Neutral interstitial Li (Liᵢ) in lithium chloride in Immm (under +1.6% of biaxial strain in the (110) plane, 32-atom cell) was studied in PBEsol, where its total spin magnetic moment of the cell equals 1 μB and its highest spin moment of any atom equals 0.046 μB.

The neutral W vacancy (VW) in 2H-tungsten disulfide in P6₃/mmc (under +2.4% of biaxial strain in the (0001) plane, 24-atom cell) was studied in PBE (remark: doubtful), where its total spin magnetic moment of the cell equals 0.000 μB.

Neutral interstitial P (Pᵢ) in Al₂InP₃ in P3m1 (24-atom cell) was studied in HSE06 (remark: doubtful), where its total spin magnetic moment of the cell equals 0.500 μB and its highest spin moment of any atom equals 0.107 μB.

Within r²SCAN+rVV10, neutral interstitial Bi (Biᵢ) in BiCl₂CuS in Cmcm (30-atom cell) (remark: doubtful) is found to have a total spin magnetic moment of the cell of 0.276 μB and a highest spin moment of any atom of 0.110 μB.

A neutral Cd vacancy in spinel CdAl2S4 in Fd-3m (28-atom cell) was studied in PBE (remark: doubtful: the moment doesn't fit the electron count, so bands are partly filled on this k-mesh), where its total spin magnetic moment of the cell equals 1.321 μB and its highest spin moment of any atom equals 0.250 μB.

The neutral Si vacancy (VSi) in C₇Si in P-42m (under -1% of biaxial strain in the (001) plane, 32-atom cell) was studied in PBE, where its total spin magnetic moment of the cell equals 2 μB and its highest spin moment of any atom equals 0.264 μB.

An Al-for-Mg substitution (AlMg) in Mg₂Sb₂Sr in P-3m1 (1 in 12) was studied in r2SCAN (remark: doubtful), where its total spin magnetic moment of the cell equals 0.326 μB and its highest spin moment of any atom equals 0.007 μB.

A vanadium-for-W substitution (6-fold site) in CdO₈W₂Zn in P2 (1 in 4) was studied in PBEsol (remark: doubtful: the moment doesn't fit the electron count, so bands are partly filled on this k-mesh), where its total spin magnetic moment of the cell equals 0.811 μB and its highest spin moment of any atom equals 0.071 μB.

Within PBEsol+D3(BJ), the neutral Al vacancy (VAl) in cubic aluminum arsenide (32-atom cell) (remark: doubtful: the moment doesn't fit the electron count, so bands are partly filled on this k-mesh) is found to have a total spin magnetic moment of the cell of 1.667 μB and a highest spin moment of any atom of 0.308 μB.

The neutral Li vacancy (VLi) in trigonal lithium niobate (40-atom cell) was studied in LDA, where its total spin magnetic moment of the cell equals 1 μB and its highest spin moment of any atom equals 0.106 μB.

Within PBEsol, a Ba-for-Rb substitution (BaRb) in LuRbSe₂ in R-3m (1 in 7) (remark: doubtful) is found to have a total spin magnetic moment of the cell of 0.165 μB and a highest spin moment of any atom of 0.005 μB.

A Pb-for-Na substitution (PbNa) in F₂INaO₂ in Cmcm (1 in 4) was studied in r2SCAN (remark: doubtful), where its total spin magnetic moment of the cell equals 0.335 μB and its highest spin moment of any atom equals 0.078 μB.

Within vdW-DF-C09, neutral interstitial As (Asᵢ) in zincblende indium arsenide in F-43m (32-atom cell) (remark: doubtful: the moment doesn't fit the electron count, so bands are partly filled on this k-mesh) is found to have a total spin magnetic moment of the cell of 0.852 μB and a highest spin moment of any atom of 0.226 μB.

An As-for-S substitution (AsS) (site 1 of 3) in mercury sulfide in P6₃mc (1 in 18) was studied in PBEsol (remark: doubtful: the moment doesn't fit the electron count, so bands are partly filled on this k-mesh), where its total spin magnetic moment of the cell equals 0.512 μB and its highest spin moment of any atom equals 0.062 μB.

A neutral Zn vacancy (site 4 of 6) in Zn6SSe5 in P1 (24-atom cell) was studied in mBJ (remark: doubtful: the moment doesn't fit the electron count, so bands are partly filled on this k-mesh), where its total spin magnetic moment of the cell equals 1.694 μB and its highest spin moment of any atom equals 0.304 μB.

An Ag-for-Na substitution (AgNa) (site 3 of 3) in BiNa₃O₄ in P2/c (1 in 12) was studied in r2SCAN, where its total spin magnetic moment of the cell equals 0.040 μB and its highest spin moment of any atom equals 0.019 μB.